With GGA-PBEsol, we obtain for Ta2V2Cr7WMo4 [I-42m] a formation energy per atom of 0.03 eV/atom.